First-principles data

Task: estimate the r²SCAN result for TiNbMoMn in F-43m.
Answer: ħω_p (intraband, unscreened) 4.29 eV, lowest plasmon energy 10.19 eV, quasi-static Q_LSPR (−ε1/ε2) at 633 nm 0.23, opaque-surface solar absorptance α_sol 35 %, luminous transmittance of a 10 nm thick film 18 % and average interband dielectric loss factor ε″ over the 800–2500 nm band 59

Task: estimate the r²SCAN result for VRu5Ga4 in P4/mmm.
Answer: ħω_p (intraband, unscreened) 5.18 eV, lowest of the three principal unscreened plasma energies 2.80 eV, lowest plasmon energy 20.07 eV, opaque-surface solar absorptance α_sol 43 %, luminous transmittance of a 10 nm thick film 23 % and spectral width of the hyperbolic regime 0.00 eV

Task: estimate the r²SCAN result for TiRhSn in P63/mmc.
Answer: ħω_p (intraband, unscreened) 3.47 eV, lowest of the three principal unscreened plasma energies 3.36 eV, lowest plasmon energy 18.52 eV, quasi-static Q_LSPR (−ε1/ε2) at 633 nm 0.06, opaque-surface solar absorptance α_sol 44 % and luminous transmittance of a 10 nm thick film 32 %

Task: estimate the r²SCAN result for LaAuGa2Al in Imm2.
Answer: ħω_p (intraband, unscreened) 4.15 eV, lowest of the three principal unscreened plasma energies 3.77 eV, lowest plasmon energy 13.56 eV, quasi-static Q_LSPR (−ε1/ε2) at 633 nm 0.06, opaque-surface solar absorptance α_sol 41 % and luminous transmittance of a 10 nm thick film 19 %

Task: estimate the r²SCAN result for Nb5N6 in P63/mcm.
Answer: ħω_p (intraband, unscreened) 2.81 eV, lowest of the three principal unscreened plasma energies 2.66 eV, lowest plasmon energy 15.59 eV, opaque-surface solar absorptance α_sol 52 %, luminous transmittance of a 10 nm thick film 26 % and spectral width of the hyperbolic regime 0.00 eV

Q: What does r²SCAN give for Li2Ca7TlN2 in Cmmm?
A: The ħω_p (intraband, unscreened) is 3.18 eV, the lowest of the three principal unscreened plasma energies is 1.18 eV, the lowest plasmon energy is 6.11 eV, the opaque-surface solar absorptance α_sol is 52 %, the luminous transmittance of a 10 nm thick film is 61 % and the spectral width of the hyperbolic regime is 0.02 eV.

Task: estimate the r²SCAN result for Cu7ZnAl4 in P-1.
Answer: ħω_p (intraband, unscreened) 7.05 eV, lowest of the three principal unscreened plasma energies 6.63 eV, lowest plasmon energy 15.39 eV, quasi-static Q_LSPR (−ε1/ε2) at 633 nm 0.32, opaque-surface solar absorptance α_sol 30 % and luminous transmittance of a 10 nm thick film 19 %

Q: What does r²SCAN give for Hf2ZrAl in P4/mmm?
A: The ħω_p (intraband, unscreened) is 3.65 eV, the lowest of the three principal unscreened plasma energies is 3.57 eV, the lowest plasmon energy is 16.69 eV, the opaque-surface solar absorptance α_sol is 38 %, the luminous transmittance of a 10 nm thick film is 18 % and the spectral width of the hyperbolic regime is 0.00 eV.